Simulation summary

At the DFT (r2SCAN) level, a vacancy on an O site in a stack of m-HfO2(001) with TiN(111) electrodes on both sides (monoclinic HfO2 region, 7.4 Å away from the last atomic plane of the electrode at interface 1, bonded to 3×Hf, 6.3×10¹³ cm⁻²) (remark: one site in one model) shows a charge state at the electrode's Fermi level of 0.00 e, a number of Bader electrons that the electrode gains from the defect of 0.01 and a shortest distance across the vacancy, Hf-Hf of 3.32 Å. According to DFT (r2SCAN), an O vacancy in a stack of monoclinic ZrO2(010) between TiN(001) electrodes with 5.5 more O per nm² (4.6 Å from the electrode's outer plane at interface 2, in the monoclinic ZrO2, at a site bonded to 4 Zr, 9.2×10¹³ per cm²) (remark: one site in one model; only metastable here) has a charge state at the electrode's Fermi level of 1 e, a number of Bader electrons that the electrode gains from the defect of 0.37 and a shortest distance across the vacancy, Zr-Zr of 3.43 Å. At the hybrid DFT (HSE06) level, substitutional Al_Hf in a Mo(110)/m-HfO2(010)/Mo(110) stack with 5.6 excess O atoms per nm² (monoclinic HfO2 region, 5.4 Å away from the last atomic plane of the electrode at interface 1, bonded to 7×O, 9.4×10¹³ cm⁻²) (remark: one site in one model) shows a charge state at the electrode's Fermi level of -1 e, a number of Bader electrons that the electrode gains from the defect of -0.37, a length of the Al atom's shortest bond, to O of 1.83 Å and a Bader charge of the Al atom of 2.58 e. According to hybrid DFT (HSE06), an O vacancy in a stack of amorphous Ta2O5 between TiN(001) electrodes with 5.2 more O per nm² (6.2 Å from the electrode's outer plane at interface 1, in the amorphous Ta2O5, at a site bonded to 3 Ta, 8.6×10¹³ per cm²) (remark: one site in one model) has a charge state at the electrode's Fermi level of 2 e, a number of Bader electrons that the electrode gains from the defect of 0.65 and a shortest distance across the vacancy, Ta-Ta of 3.70 Å. At the DFT (r2SCAN) level, an interstitial O atom in a stack of amorphous SiO2 between two Mo(110) electrodes, with 1.8 excess O atoms per nm² (7.6 Å from the electrode surface plane at interface 1, inside amorphous SiO2, 8.9×10¹³ cm⁻²) (remark: one site in one model; the defect moves or rebonds away from this site; includes another atom's leaving its site) shows a charge state at the electrode's Fermi level of -2 e, a number of Bader electrons that the electrode gains from the defect of -0.95, a Bader charge of the O atom of -1.69 e and a length of the O atom's shortest bond, to Si of 1.58 Å. According to DFT (r2SCAN), N substituting for O in a TaN(001)/monoclinic HfO2(001)/TaN(001) stack (monoclinic HfO2 region, 8.9 Å away from the last atomic plane of the electrode at interface 1, bonded to 3×Hf, 7.5×10¹³ cm⁻²) (remark: one site in one model) has a charge state at the electrode's Fermi level of -1 e, a number of Bader electrons that the electrode gains from the defect of -0.33, a Bader charge of the N atom of -1.68 e and a length of the N atom's shortest bond, to Hf of 1.99 Å. At the LAK level, interstitial O in a stack of amorphous HfO2 and amorphous SiO2 between TiN(001) electrodes with 1.7 more O per nm² (10.5 Å from the electrode's outer plane at interface 1 (with the amorphous HfO2) and 1.7 Å from the boundary between the oxides, in the amorphous HfO2, 8.6×10¹³ per cm²) (remark: one site in one model; the defect moves or rebonds away from this site; the charge is unsure) shows a charge state at the electrode's Fermi level of -2 e. At the LAK level, oxygen vacancy in Ru(0001)/amorphous Al2O3/Ru(0001) capacitor stack (amorphous Al2O3 region, 9.4 Å away from the last atomic plane of the electrode at interface 1, bonded to 4×Al, 10.5×10¹³ cm⁻²) (remark: one site in one model) shows a charge state at the electrode's Fermi level of 2 e and a number of Bader electrons that the electrode gains from the defect of 1.02. According to hybrid DFT (HSE06), an O vacancy in a stack of amorphous Al2O3 between Pt(111) electrodes (7.5 Å from the electrode's outer plane at interface 1, in the amorphous Al2O3, at a site bonded to 3 Al, 9.9×10¹³ per cm²) (remark: one site in one model; includes another atom's leaving its site; run without spin) has a charge state at the electrode's Fermi level of 2 e, a number of Bader electrons that the electrode gains from the defect of 1.12 and a shortest distance across the vacancy, Al-Al of 3.29 Å. At the hybrid DFT (HSE06) level, oxygen vacancy in Mo(110)/amorphous Al2O3/Mo(110) capacitor stack (amorphous Al2O3 region, 7.4 Å away from the last atomic plane of the electrode at interface 1, bonded to 3×Al, 8.9×10¹³ cm⁻²) (remark: one site in one model) shows a charge state at the electrode's Fermi level of 2 e, a number of Bader electrons that the electrode gains from the defect of 0.68 and a shortest distance across the vacancy, Al-Al of 3.09 Å. At the hybrid DFT (HSE06) level, interstitial H in a stack of monoclinic HfO2(010) between W(110) electrodes with 5.6 more O per nm² (interface 1, 10.4 Å between the defect and the outermost electrode plane, in m-phase HfO2, 9.4·10¹³ cm⁻²) (remark: one site in one model) shows a charge state at the electrode's Fermi level of 1 e, a number of Bader electrons that the electrode gains from the defect of 0.39, a length of the H atom's shortest bond, to O of 0.970 Å and a Bader charge of the H atom of 0.60 e.